DFT results

[r²SCAN] Au3Pd2In in P-6m2, hexagonal: formation energy = -0.1 eV/atom
[r²SCAN] CoMn in Pm-3m: formation energy = -0.1 eV/atom
[r²SCAN] In2GaPAs2 in P3m1, trigonal: formation energy = -0.4 eV/atom
[GGA-PBEsol] Pd2AgS3 in P-3m1, trigonal: formation energy = -0.3 eV/atom
[PBEsol+D3(BJ)] MgB2C2 in I4/mcm: formation energy = 0.0 eV/atom
[LDA] ordered GaP0.8As0.2 in Imm2, orthorhombic: formation energy = -0.4 eV/atom
[r2SCAN+D3(BJ)-ATM] Mg2Y6GaSi3 in I4mm: formation energy = -0.4 eV/atom
[MACE-MPA-0+D3(BJ) (machine-learned potential)] YPO2S in P3m1, trigonal (remark: doubtful: it relaxed to a cell whose proportions differ from the given one's by over 8%): formation energy = -1.9 eV/atom